| Formula | Symmetry | Case | Functional | Remark | Result |
|---|---|---|---|---|---|
| Y3Rh2Si3 | Cmcm | dilute Ga solute | DFT (r2SCAN) | it replaces Si | enthalpy of solution at saturation 0.19 eV; volume change of the host lattice 3.1 Å³ per solute atom |
| orthorhombic PtSi | - | dilute limit of Cr doping | DFT (r2SCAN) | it replaces Pt | enthalpy of solution at saturation -0.08 eV; volume change of the host lattice -3.7 Å³ per solute atom; impurity moment μ_imp 1.8 μB |
| Zr4Fe2N | Fd-3m, #227 | dilute limit of Cu doping | DFT (r2SCAN) | it replaces Fe | enthalpy of solution at saturation -0.06 eV; volume change of the host lattice 1.1 Å³ per solute atom |
| CaAuBi | F-43m, #216 | dilute limit of Al doping | r²SCAN+rVV10 | it replaces Bi | enthalpy of solution at saturation 0.41 eV; volume change of the host lattice -7.7 Å³ per solute atom |
| NiPdSi2 | P21/m | dilute As solute | DFT (r2SCAN) | it replaces Si | enthalpy of solution at saturation 0.65 eV; volume change of the host lattice 4.1 Å³ per solute atom |
| ε-Fe5Al8 | - | dilute limit of Si doping | DFT (r2SCAN) | it replaces Al | enthalpy of solution at saturation 0.23 eV; volume change of the host lattice -2.7 Å³ per solute atom |
| Co3Ga2Ge | Cmmm, #65 | dilute limit of Ru doping | DFT (r2SCAN) | it replaces Co | enthalpy of solution at saturation 0.34 eV; volume change of the host lattice 4.2 Å³ per solute atom; impurity moment μ_imp -0.2 μB |
| ErCu4Al8 | I4/mmm | dilute Ta solute | DFT (r2SCAN) | it replaces Al | enthalpy of solution at saturation 1.81 eV; volume change of the host lattice 4.4 Å³ per solute atom |
| Ta4N5 | I4/m, #87 | dilute limit of Si doping | DFT (r2SCAN) | it replaces Ta | enthalpy of solution at saturation 2.76 eV; volume change of the host lattice -4.6 Å³ per solute atom |
| ε-Ag3Sn | - | dilute limit of Zn doping | DFT (r2SCAN) | it replaces Sn | enthalpy of solution at saturation 0.15 eV; volume change of the host lattice -9.2 Å³ per solute atom |
| Fe2Al3Si3 | P2_1/c, #14 | dilute limit of As doping | DFT (r2SCAN) | it replaces Si | enthalpy of solution at saturation 1.50 eV; volume change of the host lattice 2.6 Å³ per solute atom |
| eta-AuSn4 | Ccce, #68 | dilute limit of Ag doping | DFT (r2SCAN) | it replaces Sn | enthalpy of solution at saturation 0.07 eV; volume change of the host lattice -8.4 Å³ per solute atom |
| NiSi | Pmmn | dilute P solute | DFT (r2SCAN) | it replaces Si | enthalpy of solution at saturation 0.72 eV; volume change of the host lattice 0.2 Å³ per solute atom |
| Ti2AlC MAX phase | - | dilute limit of Ag doping | DFT (r2SCAN) | it replaces Al | enthalpy of solution at saturation 0.57 eV; volume change of the host lattice 0.6 Å³ per solute atom |
| SnGe3 | P-4m2, #115 | dilute limit of P doping | DFT (r2SCAN) | it replaces Ge | enthalpy of solution at saturation 0.48 eV; volume change of the host lattice 1.9 Å³ per solute atom |
| Ba2Nb5O9 | P4/mmm, #123 | dilute limit of Cu doping | DFT (r2SCAN) | it replaces Nb | enthalpy of solution at saturation 2.06 eV; volume change of the host lattice 0.5 Å³ per solute atom |